Simulation summary

compound; symmetry; theory; volume [Å³/atom]
MgCdZnTe₃; Imm2; PET-MAD-S 1.6 (machine-learned potential); 32
Zn5SSe2Te2; Cm; GGA-PBE; 25